Calculated properties

AgScSe2 (space group R3m), temperature: 300, bands: hse06, carriers: holes, doping: 19 / strained cells' levels (r2SCAN, without spin-orbit coupling) / deformation potential constant for holes 2.1 eV
GeS (space group R-3m), temperature: 300, bands: hse06, carriers: holes, doping: 19 / strained cells' levels (r2SCAN, without spin-orbit coupling) / deformation potential constant for holes 5.4 eV